According to r2SCAN, cubic rubidium thallium aluminum fluoride RbTl₂AlF₆ [Fm-3m] has a density of 6.08 g/cm³, an energy above competing phases of 23 meV/atom and a cohesive energy of 4.31 eV/atom.
According to r2SCAN, Mn4Fe2Zn [I4/mmm] has a density of 7.05 g/cm³, an energy above competing phases of 78 meV/atom, a cohesive energy of 3.34 eV/atom and a states at Fermi level of 0.55 per eV per atom.
According to r2SCAN, rhombohedral magnesium cobalt hydride MgCoH₃ [R-3c] has a density of 3.97 g/cm³, an energy above competing phases of 42 meV/atom and a cohesive energy of 2.90 eV/atom.
According to r2SCAN, LiZnInP2 [P-4m2] has a density of 4.22 g/cm³, an energy above competing phases of 22 meV/atom and a cohesive energy of 2.97 eV/atom.
According to PBE, monoclinic bismuth vanadium oxide BiVO₄ [P2₁/m] has a density of 5.48 g/cm³, an energy above competing phases of 18 meV/atom and a cohesive energy of 5.36 eV/atom. Measurements on BiVO4 (pucherite, Pbcn) find a density of 6.57 g/cm³.
According to r2SCAN, LiLu2CuSe4 [R-3m] has a density of 6.86 g/cm³, an energy above competing phases of 24 meV/atom and a cohesive energy of 4.64 eV/atom.
At the r2SCAN+rVV10 level, tetragonal lithium mercury vanadium oxide LiHgVO₄ [P-42₁m] shows a density of 5.66 g/cm³, an energy above competing phases of 15 meV/atom and a cohesive energy of 4.62 eV/atom.
At the r2SCAN level, W4Re2C5 [R-3m] shows a density of 16.50 g/cm³, an energy above competing phases of 49 meV/atom, a cohesive energy of 7.83 eV/atom and a states at Fermi level of 0.22 per eV per atom.